crystal & functional & length of the breaking Pt-F bond in the transition state [angstrom] & imaginary frequency of the transition state (magnitude, rigid slab) [cm⁻¹] & net atomic Bader charges summed over the adsorbate in the transition state [e] & E_ZPE(TS) − E_ZPE(IS) [eV] \\
\hline
dissociation of adsorbed PtF into adsorbed Pt and F on Pt(111) & rev-vdW-DF2 & 4.72 & 32 & -0.59 & -0.02 \\